DFT results

Si: silicon with 3 C and 2 N added, structure 8da4bb; PBEsol; E_rel (start = 0): -0.94 eV
HfO2: polar orthorhombic HfO2 with 1 La and 1 Zr added, and 2 Hf and 1 O removed, in charge state −2, structure 465862; PBEsol; E_rel (start = 0): -0.26 eV